{"formula": "ZrTi2Pd5", "sg": "I4/mmm", "xc": "PET-OMAD-S (machine-learned potential)", "ΔHf [eV per atom]": -0.65}
{"formula": "tetragonal AlNi5Se2", "sg": "I4/mmm, #139", "case": "(001)-plane biaxial strain: +2.25%", "xc": "HSE06+D3(BJ)", "density of states N(E) averaged over approximately EF ± 0.2 eV [states/eV per atom]": 0.286}
{"formula": "hexagonal InPO4", "sg": "P6222, #180", "xc": "DD-RSH-CAM", "calculated min. direct gap [eV]": 8.264}
{"formula": "tetragonal NiRh6Co", "sg": "I4/mmm, #139", "case": "in the CoRh6Pt lattice", "xc": "HSE06", "remark": "doubtful", "magnetization M [μB per atom]": 0.33}
{"formula": "monoclinic AlAsO4", "sg": "C2, #5", "xc": "PBEsol", "ΔHf [eV per atom]": -1.86, "expt.": "AlAsO4 (P3121): formation enthalpy = -1431.1 kJ/mol (298.15 K)"}
{"formula": "hexagonal NiTe2", "sg": "P63/mmc, #194", "xc": "r2SCAN+rVV10", "density [g/cm^3]": 7.308, "average nearest-neighbor distance ⟨dNN⟩ [Å]": 2.585, "cell length a [Å]": 3.710, "unit-cell edge length c [Å]": 11.97, "shortest interatomic distance involving Ni [Å]": 2.585, "expt.": "NiTe2 (melonite, P-3m1): density = 7.72 g/cm³"}
{"formula": "triclinic Ni5Au2Rh4", "sg": "P-1, #2", "xc": "r2SCAN", "magnetization M [μB per atom]": 0.67}
{"formula": "Mn2P2O7", "sg": "C2/m", "case": "on the lattice of Co2P2O7", "xc": "HSE06", "maximum local spin moment [μ_B]": 4.602}
{"formula": "tetragonal Zn3Ni4Fe", "sg": "P4/mmm, #123", "xc": "SevenNet-l3i5 (machine-learned potential)", "polycrystalline shear modulus in the Voigt-Reuss-Hill approximation [GPa]": 48.04, "E_Hill [GPa]": 130.5, "C11 [GPa]": 218.0, "C12 [GPa]": 95.63, "C13 [GPa]": 142.0, "C33 [GPa]": 181.6}
{"formula": "orthorhombic CoNb8", "sg": "Fmmm, #69", "case": "at p = 4 GPa", "xc": "r2SCAN+rVV10", "magnetization M [μB per atom]": 0.08}
{"formula": "tetragonal Al4Ga3LiCa2", "sg": "P-4m2, #115", "xc": "rVV10+SOC", "remark": "doubtful: it includes the strain energy of another functional's geometry", "ΔHf [eV per atom]": -0.30}
{"formula": "PrPtPdIn", "sg": "P63mc", "xc": "MACE-MPA-0 (machine-learned potential)", "remark": "without LO-TO splitting", "top zone-centre optical mode [cm⁻¹]": 153}